Simulation summary

TaNi4Al5 [P4/mmm, #123] (biaxially strained by +1.5% in the (001) plane) was studied in rMS-RPBEl (remark: doubtful), where its energy relative to the unstrained cell equals 3.405 meV/atom. Rh3ReAs4 [Pm, #6] was studied in HSEsol, where its volume equals 15.0 Å³ per atom. Within SOGGA, BaLaPt [P4/nmm] (remark: without LO-TO splitting) is found to have a top optical phonon of 132 cm⁻¹. Within HSE06 hybrid DFT, HfTiGe2O8 [I-4] is found to have an onset of strong absorption (10 per μm) of 4.400 eV, a reflectance at 589 nm of 13.67 %, a refractive index at 589 nm of 2.173, an extinction coefficient at 589 nm of 0.000, a refractive index at 193 nm of 2.589 and an extinction coefficient at 193 nm of 0.822.